Computed values

orthorhombic BiOF (Pbcm) by r2SCAN shifted to the HSE06 gap => RI at 589 nm (along a) 2.10, real part of the refractive index for E ∥ b at 589 nm 2.20, refractive index along the c axis at 589 nm 2.19 [experimental value: BiOF (zavaritskite, P4/nmm): refractive index = 2.213 (at 589 nm, in the basal plane), refractive index = 2.213 (at 589 nm)]
C2H20CdN6O12S2 (P-1) by r2SCAN+rVV10 shifted to the HSE06 gap => refractive index at 589 nm for light polarized almost perpendicular to the bc plane 1.54, 589 nm refractive index for polarization 22° off the c-axis 1.62, refractive index n at 20° from [010] (λ = 589 nm) 1.64
MnFe2I6Br2 (P-3) by r2SCAN+U+rVV10 shifted to the HSE06 gap => ordinary refractive index at 589 nm 3.06, refractive index along the c axis at 589 nm 2.66
Rb3WF7 (P4/mbm) by r2SCAN+U shifted to the HSE06 gap => ordinary refractive index at 589 nm 1.53, refractive index along the c axis at 589 nm 1.54
Na2LiP3O9·4H2O (P-1) by r2SCAN shifted to the HSE06 gap => 589 nm refractive index for polarization 47° off the c-axis 1.48, 589 nm refractive index for polarization 44° off the c-axis 1.49, n (λ = 589 nm, E at 20° to a) 1.51
monoclinic Li₂CrCO₇P (P2₁) by r2SCAN+U shifted to the HSE06 gap => real part of the refractive index for E ∥ b at 589 nm 1.63, n (λ = 589 nm, E at 22° to a) 1.66, 589 nm refractive index for polarization 16° off the c-axis 1.76
Ca2PbCdCl8 (P2/m) by r2SCAN shifted to the HSE06 gap with spin–orbit coupling => n (λ = 589 nm, E at 42° to a) 1.84, 589 nm refractive index for polarization 42° off the c-axis 1.87, real part of the refractive index for E ∥ b at 589 nm 1.91
LiSrBS3 (Pnma) by r2SCAN shifted to the HSE06 gap => RI at 589 nm (along a) 2.15, real part of the refractive index for E ∥ b at 589 nm 2.28, refractive index along the c axis at 589 nm 2.12
BaSrB2O5 (P21/c) by r2SCAN shifted to the HSE06 gap => RI at 589 nm (along a) 1.65, real part of the refractive index for E ∥ b at 589 nm 1.68, RI (λ = 589 nm, ⊥ ab plane) 1.69
triclinic C₂₄H₄₂Br₂N₂S₂Si₂ (P1̄) by r2SCAN+rVV10 shifted to the HSE06 gap => n (λ = 589 nm, E at 41° to a) 1.63, refractive index n at 16° from [010] (λ = 589 nm) 1.84, 589 nm refractive index for polarization 49° off the c-axis 1.96
trigonal CrMgNaCl₆ (P3̄1c) by r2SCAN+U shifted to the HSE06 gap => ordinary refractive index at 589 nm 1.82, refractive index along the c axis at 589 nm 1.79
tetragonal double perovskite WZnSr₂O₆ by r2SCAN shifted to the HSE06 gap => ordinary refractive index at 589 nm 2.14, refractive index along the c axis at 589 nm 2.15
C20H14OS (P21/m) by r2SCAN+rVV10 shifted to the HSE06 gap => real part of the refractive index for E ∥ b at 589 nm 1.65, 589 nm refractive index for polarization 6° off the c-axis 2.59, refractive index at 589 nm for light polarized almost perpendicular to the bc plane 3.87
Cs2BiInBr6 (P21/c) by r2SCAN shifted to the HSE06 gap with spin–orbit coupling => RI at 589 nm (along a) 2.02, real part of the refractive index for E ∥ b at 589 nm 2.13, RI (λ = 589 nm, ⊥ ab plane) 2.45
tetragonal AgCs₂HCl₆ (P4₂/mnm) by r2SCAN+rVV10 shifted to the HSE06 gap => ordinary refractive index at 589 nm 2.69, refractive index along the c axis at 589 nm 2.70
orthorhombic TlCsSbF₅ (Cmcm) by r2SCAN shifted to the HSE06 gap => RI at 589 nm (along a) 1.73, real part of the refractive index for E ∥ b at 589 nm 1.68, refractive index along the c axis at 589 nm 1.71